Calculated properties

r²SCAN gives LiCa2AgCl6 (R3) a mean electron effective mass of 0.53 electron masses.